gaseous Ti(SMe)4; PBE0-D3(BJ); shortest Ti-S distance (centre to ligand): 2.263 Å; longest Ti-S distance (centre to ligand): 2.283 Å; intrinsic atomic orbital charge on the central Ti: 0.99 e; Bader charge on the central Ti: 1.83 e